DFT results

Task: estimate the r2SCAN result for Li5Mg (P-62m) (remark: doubtful: it includes the strain energy of another functional's geometry).
Answer: ΔHf 0.0 eV per atom